Simulation summary

[r2SCAN meta-GGA] MgHgSi2As4 (110) (space group I-4, No. 82), terminated by As over HgSi, from the bulk band edges: ionization potential = 5.39 eV